DFT results

rocksalt MgO with 4 Mg replaced by Be in a supercell of 16 formula units, one quasi-random cell, stress-free, space group P1, pseudocubic axes a ≤ b ≤ c | GGA-PBEsol (remark: the same calculation in PBEsol on the r2SCAN+rVV10 structure missed its lab check) | aa component of the electronic dielectric tensor 3.19 | ε∞ (E ∥ b) 3.20 | clamped-ion dielectric constant in the c direction 3.19